Calculated properties

- Hg4SeTe3 (P-4m2): DFT-LDA lowest zone-center optical phonon frequency (negative if imaginary) 16.38 1/cm
- NiAgCu3 (#44), +1.5% isotropic strain within the (001) plane: GGA-PBEsol lowest zone-center optical phonon frequency (negative if imaginary) 99.65 1/cm
- SiGe3O8 (#81): r²SCAN lowest zone-center optical phonon frequency (negative if imaginary) 43.34 1/cm
- In2GaPSb2 (#115), same cell size and shape as In2GaAsSb2: GGA-PBEsol lowest zone-center optical phonon frequency (negative if imaginary) 34.11 1/cm
- Sc2SiGeS6 (#146): r2SCAN+D3(BJ) lowest zone-center optical phonon frequency (negative if imaginary) 106.3 1/cm
- Ti2ZrS4Se2 (P3m1): rVV10 lowest zone-center optical phonon frequency (negative if imaginary) 24.85 1/cm
- Au3In (I4/mmm): HSE lowest zone-center optical phonon frequency (negative if imaginary) 43.95 1/cm
- PbHg3TeSe3 (#8), same cell size and shape as CdHg3TeSe3: GGA-PBEsol lowest zone-center optical phonon frequency (negative if imaginary) 23.54 1/cm
- YRuAl (#189): GGA-PBEsol lowest zone-center optical phonon frequency (negative if imaginary) 106.0 1/cm
- Hg3Zn2STe4 (#8): PET-MAD-S 1.6 (machine-learned potential) lowest zone-center optical phonon frequency (negative if imaginary) 18.99 1/cm
- RbLiHgTe (#216): GGA-PBEsol lowest zone-center optical phonon frequency (negative if imaginary) 45.19 1/cm, average ε_∞ 8.765, orientationally averaged refractive index in the long-wavelength limit 2.961, extraordinary minus ordinary refractive index 0.000
- Ca4Mn4Sn3Ge (#107): r²SCAN (remark: not the ground state; doubtful) lowest zone-center optical phonon frequency (negative if imaginary) 68.97 1/cm
- brookite TiO2 (Pbca), -0.8% uniaxial strain along [001]: r²SCAN lowest zone-center optical phonon frequency (negative if imaginary) 123.6 1/cm, average ε_∞ 6.383, orientationally averaged refractive index in the long-wavelength limit 2.527 [expt.: unstrained TiO2 (brookite, Pbca): refractive index 2.6 (at 589 nm, single value); unstrained TiO2 (rutile, P42/mnm): electronic permittivity 7.37 (weighted mean over directions)]
- Cs3Bi3Te2SSe3 (#8): r²SCAN lowest zone-center optical phonon frequency (negative if imaginary) 30.36 1/cm
- KZnP (#194): DFT-LDA lowest zone-center optical phonon frequency (negative if imaginary) 61.81 1/cm
- ScTaO4 (#88): MACE-MPA-0 (machine-learned potential) lowest zone-center optical phonon frequency (negative if imaginary) -40.96 1/cm